1. 1T-PtTe2, under uniaxial strain of -0.5% in the [11-20] direction: PET-OMat-S (machine-learned potential) lowest ω_opt(Γ) (< 0 if imaginary) 109.2 cm^-1
2. Al1 Ba2 Co1 (R3m, No. 160): vdW-DF-cx N(E) within ~0.2 eV of E_F 0.966 states/eV per atom, mean Fermi velocity ⟨v_F⟩ 2.362 10⁵ m/s
3. Ga1 Y1 Zn1 (P63mc, No. 186), at p = 4 GPa: r2SCAN+SOC N(E) within ~0.2 eV of E_F 0.131 states/eV per atom
4. Ta1 Ti3 Zn2 (P-3m1, No. 164): r2SCAN atomic volume 16.0 Å^3/atom
5. Mo1 N6 W5 (P3m1, No. 156): PBEsol (remark: without LO-TO splitting) highest-frequency Γ mode without LO–TO splitting 739 cm^-1
6. Ga1 Sc2 Zr1 (P4/mmm, No. 123): optB86b-vdW N(E) within ~0.2 eV of E_F 0.968 states/eV per atom, mean Fermi velocity ⟨v_F⟩ 2.795 10⁵ m/s
7. solid hydrogen peroxide (HO) (P41212, No. 92), (110) biaxial strain, ε = +1.6%: rVV10 lowest ω_opt(Γ) (< 0 if imaginary) 96.65 cm^-1
8. Al3 Sr2 Zn1 (R-3m, No. 166): MACE-MPA-0 (machine-learned potential) bulk elastic modulus 42 GPa
9. Pt2 Ta1 Zn1 (Pmm2, No. 25): PBEsol ρ(300 K) 28.8 μΩ·cm
10. Al2 As3 Ga5 P4 (R3m, No. 160): GFN1-xTB (tight binding) atomic volume 22.6 Å^3/atom
11. Ag1 K1 S2 Zn1 (P2/c, No. 13): r2SCAN+D4+SOC atomic volume 23.8 Å^3/atom
12. Au1 Ni5 Sn6 (R-3, No. 148), at p = 12 GPa: rev-vdW-DF2 atomic volume 16.6 Å^3/atom